Calculated properties

DFT-PBEsol run on diffusion of the substitutional S–V_Al complex along the [1-10]-axis Σ3 (111) symmetric tilt grain boundary of IrAl (CsCl type) (remark: not checked against measurements) finished: energy change on moving the defect from bulk IrAl to the boundary (negative if energetically favourable) = 0.30 eV